Calculated properties

We ran r2SCAN on P on Si sites at the (211) twin boundary in C11b MoSi2 (substitutional at the most open Si site, one solute per 0.85 nm²) (remark: not checked against measurements) and found that its solute segregation energy, referenced to a substitutional site in bulk MoSi2 (negative values favour segregation) is 0.02 eV.